Computed values

| Crystal | Space group | System | experiment | Method | Remark | Result |
|---|---|---|---|---|---|---|
| Ga3P4 | Cm, No. 8 | - | - | r²SCAN+rVV10 | - | atomic volume 20 Å³/atom |
| Zn2RuRe2P3 | Pm, No. 6 | - | - | r²SCAN+rVV10 | - | net spin moment 0.0 μ_B/atom |
| AlFe2Y2 | Immm, No. 71 | double counting: fixed, bands: r2scan, kelvin: 600 | - | r²SCAN+DMFT at 600 K with a fixed double counting, paramagnetic | - | paramagnetic DMFT band gap 0.0 eV; maximum single-axis long-lived local moment of the paramagnetic phase from DMFT 1.07 μ_B; largest instantaneous local magnetic moment along one axis from DMFT 2.04 μ_B |
| Al3YTe6 | P2_1/c, No. 14 | no spin | - | r²SCAN+rVV10 | - | heat of formation -0.8 eV atom⁻¹ |
| WInO3 | Pn-3, No. 201 | - | - | DFT-r2SCAN | - | heat of formation -1.7 eV atom⁻¹ |
| ZrGa2O5 | Cmcm, No. 63 | - | - | DFT-r2SCAN | - | net spin moment 0.0 μ_B/atom |
| ZrAs2Se5 | Pnma | - | - | r²SCAN+rVV10 | - | net spin moment 0.0 μ_B/atom |
| massicot (PbO) | - | light: 405, lifetime: 1, gap: HSE06, bands: semilocal, shift: -0.25 | band gap 2.8 eV (massicot (β), approximate value) | HSE06, with r²SCAN's spin-orbit correction and a shift set by hand | with an input set by hand | computed cell absorber E_g 2.59 eV |
| Ni4Ti2P3 | Pm, No. 6 | - | - | r²SCAN+rVV10 | - | calculated density 6.58 g/cm³; formation energy with respect to competing phases 8 meV atom⁻¹; E_coh 5.40 eV atom⁻¹; density of states at the Fermi level 0.51 per eV per atom |
| ZnAl2GeSe6 | P2 | - | - | r²SCAN+rVV10 | - | calculated density 4.51 g/cm³; formation energy with respect to competing phases 9 meV atom⁻¹; E_coh 3.71 eV atom⁻¹ |
| Cu3Ir7Ta30 | Pmmm, No. 47 | (100) surface | - | DFT-r2SCAN | - | γ_surf 2.9 J m-2 |
| La2ZnNiS5 | Pnma | - | - | r²SCAN+rVV10 | - | maximum local magnetic moment 1.36 μ_B; net magnetization 0.00 T; energy of the lowest non-ferromagnetic order relative to the ferromagnetic state -34 meV per magnetic atom |
| LiSiB6 | Cmce, No. 64 | - | - | DFT-HSE06 | - | computed lowest direct bandgap 2.90 eV |
| Ge3MoN3 | P-3m1 | - | - | DFT-r2SCAN | - | computed energy band gap 0.0 eV |
| TiSc2O5 | Pmmn, No. 59 | - | - | r²SCAN+rVV10 | - | atomic volume 12 Å³/atom |
| CoF3 | C2/c, No. 15 | - | CoF3 (R-3c): formation enthalpy -193.8 kcal/mol (298 K) | r²SCAN+U | - | heat of formation -2.1 eV atom⁻¹ |